Crystal; Space group; Method; Remark; Result
Cu2(OH)3Cl; Pnma; r2SCAN+U; -; magnetic moment 0.1 Bohr magnetons per atom
SnCr₄CuSe₈; F4̄3m; r2SCAN; -; bulk modulus 69 GPa
TaCu₂Se₄; P4̄2m; r2SCAN+rVV10; -; "elastic constant C11 86.0 GPa; elastic constant C12 17.5 GPa; elastic constant C13 13.3 GPa; elastic constant C33 23.1 GPa; elastic constant C44 6.1 GPa; elastic constant C66 23.5 GPa"
Ga₂SrSiO₆; C2/c; r2SCAN shifted to the HSE06 gap; -; "refractive index n (λ → ∞) 1.68; ε∞ 2.82; n(589 nm) 1.70; double refraction at long wavelengths 0.075; birefringence at 589 nm 0.078; Abbe no. 52"
NbRbFr₂Te₄; I4̄2m; r2SCAN+rVV10 shifted to the HSE06 gap; -; "ordinary-ray index of refraction at a wavelength of 589 nm 2.87; n (E ∥ c, λ = 589 nm) 2.88"
SnPd₆La; P4/mmm; r2SCAN; metallic, and in good metals electrons carry most of the heat; "B/G ratio 2.88; longitudinal sound velocity 4.31 km/s; vt 2.10 km/s; average acoustic velocity 2.36 km/s; Debye temperature 271 K; minimum lattice thermal conductivity 0.71 W m⁻¹ K⁻¹"
HfZrSbP; P-3m1; r2SCAN; -; "imaginary part of the interband dielectric function at 3 eV 17; imaginary part of the interband dielectric function at 5 eV 8.9"
Mg₂K₂SeS₂; C2/m; r2SCAN+rVV10; -; "distance to the convex hull 42 meV/atom; crystal binding energy relative to isolated atoms 3.56 eV per atom; density ρ 2.39 g/cm³"
KPb2F5; Cmcm; r2SCAN shifted to the HSE06 gap; -; "direct absorption edge (α = 1 μm⁻¹) 5.24 eV; computed blueshift of the absorption onset from the bandgap 0.27 eV; direct absorption edge (α = 10 μm⁻¹) 5.49 eV; α at 589 nm (direct transitions only) 0.00 per μm; ideal solar cell efficiency for a 0.5 μm thick absorber with direct absorption only 0.0 %"
AmCrO₃; Pnma; r2SCAN+U; -; saturation magnetic polarisation Js 1.22 T
HoTe2O5Cl; P-1; r2SCAN+rVV10; -; "mean net atomic charge of Ho from Bader analysis 2.27 e; mean net atomic charge of Te from Bader analysis 2.40 e; mean net atomic charge of Cl from Bader analysis -0.70 e; mean net atomic charge of O from Bader analysis -1.27 e"
telluropalladinite (Pd₉Te₄); -; r2SCAN; -; "orbital-resolved DOS at EF for Pd 4d (eV⁻¹ per Pd atom) 0.26; orbital-resolved DOS at EF for Te 5s (eV⁻¹ per Te atom) 0.059; orbital-resolved DOS at EF for Te 5p (eV⁻¹ per Te atom) 0.40"
Ga₂Bi₂BaO₇; C2; r2SCAN; -; "shear modulus of elasticity 22.3 GPa; Young's modulus E 56.3 GPa; Poisson ratio (ν) 0.26; density ρ 6.25 g/cm³; bulk modulus B 34.4 GPa; universal anisotropy index A^U 0.76"
MgNaK₂Br₅; Cmc2₁; r2SCAN+rVV10 shifted to the HSE06 gap; -; "refractive index for 589 nm light polarised parallel to the a-axis 1.73; n (E ∥ b, λ = 589 nm) 1.75; n (E ∥ c, λ = 589 nm) 1.74"
Mo₃TaB₂C₂; Amm2; r2SCAN; -; mean atomic volume 11 Å³/atom
Al₃Au₂PdHf₃; P6̄2m; r2SCAN; -; "unsigned quadrupole coupling constant (QCC) of Pd 66.6 MHz; highest NQR transition frequency for Pd 20.0 MHz; main component Vzz of the EFG tensor at Al 0.65 ×10²¹ V/m²; aluminum electric field gradient (EFG) asymmetry parameter 0.37; unsigned quadrupole coupling constant (QCC) of Al 2.29 MHz; highest NQR transition frequency for Al 0.671 MHz"